First-principles data

PBE predicts that the (10-10) facet of AuAgSn2 in #164 (11.2 Å film) has a work function of 4.28 eV.